Compound  System  Method  Remark  Result
Si₄O₅N₂ on a Si(001) substrate  Si dangling bond (backed by three Si, a centre of the Pb family) with added SH near the interface, z = 0.9 Å into Si, with z = 0 at interface 1  HISS  one site in one model; one charge is only metastable; a lower structure may be missing; the passivant also bonds to other atoms; the same calculation in HSE06 missed its lab check  transition level above valence band of Si (+1/0) -1.61 eV
V_O + H near the SiO₂/Si(001) interface  5.3 Å from interface 1 on the amorphous SiO₂ side  r2SCAN meta-GGA  one site in one model; the same calculation in HSE06 missed its lab check  transition level above valence band of Si (+1/0) 0.66 eV
a Si dangling bond (backed by two N and one O) with As in place of the Si near the interface of Si2N2O on Si(001)  3.4 Å into the amorphous Si2N2O from interface 2  HISS  one site in one model; one charge is only metastable; the same calculation in HSE06 missed its lab check  transition level above valence band of Si (0/-1) 2.47 eV
near-interface Si vacancy in HfO₂/Si(001)  Si region, 1.7 Å from its upper (001) boundary with HfO₂ (interface no. 1), 4 Si in the site's first coordination shell  r2SCAN meta-GGA  one site in one model; one charge is only metastable; the defect moves or rebonds away from this site; includes a wider rearrangement of the stack; the carrier is trapped on other atoms nearby; not converged with the cell's size; the same calculation in HSE06 missed its lab check  transition level above valence band of Si (0/-2) 1.21 eV
V_O near an interface of Hf₀.₅Zr₀.₅O₂/SiO₂/Si(001)  0.1 Å into the amorphous Hf0.5Zr0.5O2 from interface 2, the first interface of SiO2 with Hf0.5Zr0.5O2, at a site bonded to 1 Si + 2 Zr  TASK  one site in one model; one charge is only metastable; the glass itself may hold the carrier; not converged with the cell's size; the same calculation in HSE06 missed its lab check  transition level above valence band of Si (0/-1) 1.05 eV
V_O near an interface of HfO₂/SiO₂/Si(001)  4.6 Å deep in a-HfO₂, measured from interface 3, the 2nd SiO₂/HfO₂ interface, 3-fold Hf-coordinated site  HSE06 hybrid DFT  one site in one model; includes a wider rearrangement of the stack; not converged with the cell's size; a lower structure may be missing; this method missed its lab check  transition level above valence band of Si (+2/0) 0.77 eV; transition level below conduction band of Si (+2/0) 0.36 eV; transition level above valence band of amorphous HfO2 (+2/0) 3.99 eV; transition level below conduction band of amorphous HfO2 (+2/0) 1.56 eV; transition level above valence band of amorphous SiO2 (+2/0) 4.63 eV; transition level below conduction band of amorphous SiO2 (+2/0) 2.85 eV
N vacancy close to the Si(111)/Si₃N₄ interface  d = 3.6 Å from interface 2 into a-Si₃N₄, local coordination 3 × Si  r2SCAN meta-GGA  one site in one model; one charge is only metastable; includes a wider rearrangement of the stack; the carrier is trapped on other atoms nearby; its rebonding leaves an atom further out short of a bond; not converged with the cell's size; the same calculation in HSE06 missed its lab check  transition level above valence band of Si (+1/0) 1.05 eV